First-principles data

MnO (space group P6$_{3}$mc) by GGA-PBEsol (remark: not the ground state) -> magnetic moment 2.49 Bohr magnetons per atom
Co$_{2}$PtNi (space group I4/mmm), -1% biaxial strain in the (100) plane by HISS -> magnetic moment 1.44 Bohr magnetons per atom
CrCuSe$_{4}$ (space group P2/m) by PBEsol+SOC -> magnetic moment 0.00 Bohr magnetons per atom
V$_{4}$Cr$_{2}$N$_{3}$ (space group C2), on the lattice of Nb2V4N3 by PBEsol+SOC -> magnetic moment 0.16 Bohr magnetons per atom
Co$_{3}$Al$_{2}$Ge (space group Cmmm), on the lattice of Co3Ga2Ge by GGA-PBEsol -> magnetic moment 0.22 Bohr magnetons per atom
Mn3Ir (space group Pm-3n) by r2SCAN+SOC (remark: not the ground state) -> magnetic moment 3.00 Bohr magnetons per atom
RhNi$_{2}$Co$_{3}$ (space group P4/mmm) by WC -> magnetic moment 1.19 Bohr magnetons per atom
BaMnSO (space group P2$_{1}$/m) by r²SCAN -> magnetic moment 0.00 Bohr magnetons per atom
Fe6BSiGe (space group P-6) by r²SCAN -> magnetic moment 1.51 Bohr magnetons per atom
Co$_{5}$Pd (space group P$\bar{3}$m1), at 10 GPa by DFT-LDA -> magnetic moment 1.39 Bohr magnetons per atom
AgNi$_{7}$ (space group P4/mmm), on the lattice of AgCu7 by vdW-DF-cx -> magnetic moment 0.53 Bohr magnetons per atom
MnRh$_{4}$ (space group I4/m) by GGA-PBEsol (remark: not the ground state) -> magnetic moment 0.55 Bohr magnetons per atom
L10-ordered IrMn, +2.25% uniaxial strain along [001] by SCAN -> magnetic moment 0.00 Bohr magnetons per atom
FeVO$_{4}$ (space group F222), on the lattice of FeNbO4 by rev-vdW-DF2 -> magnetic moment 0.00 Bohr magnetons per atom
MnPb$_{2}$ (space group I4/mcm) by rev-vdW-DF2 (remark: not the ground state) -> magnetic moment 1.07 Bohr magnetons per atom
MoVTe$_{4}$ (space group P$\bar{6}$m2), -4.5% uniaxial strain along [1-100] by r2SCAN+rVV10 -> magnetic moment 0.17 Bohr magnetons per atom